Calculated properties

Q: What does r2SCAN ΔSCF on r2SCAN+rVV10 geometries give for an O atom (in C5H5FeO3; bonded to 2 O) of the adsorbed product of the step O-Fe(C5H5)* + O3 → O-Fe(C5H5O3)* (earlier: FeCp2 binds at O-H and loses Cp as CpH) on α-cristobalite SiO2(101) with 4.9 single silanols per nm² (coverage 0.61 per nm²) (remark: not checked against measurements; the product may have lower forms; less sure, as electrons probably drifted into a level that the hole pulls down)?
A: The core-level O 1s binding-energy shift (relative to O bonded to 2 O in gaseous O3) is -7.08 eV and the final-state (screening) part of the O 1s shift (relative to O bonded to 2 O in gaseous O3) is -2.22 eV.

Task: estimate the PBEsol ΔSCF on HSE06 geometries result for an O atom (bonded to 3 Si at 1.75 to 1.81 Å; 2.5 Å from the defect's centre; 0.4 Å into the Si from the interface) at interstitial H (charge +1; 0.1 Å into the amorphous SiO2 from the interface) in a stack of SiO2 on Si(110) (remark: atoms' shifts narrowly missed their lab check; one small model of the interface).
Answer: core-level O 1s binding-energy shift (relative to the same atom without the defect) 2.05 eV, initial-state part of the O 1s shift (relative to the same atom without the defect) 2.37 eV and final-state (screening) part of the O 1s shift (relative to the same atom without the defect) -0.32 eV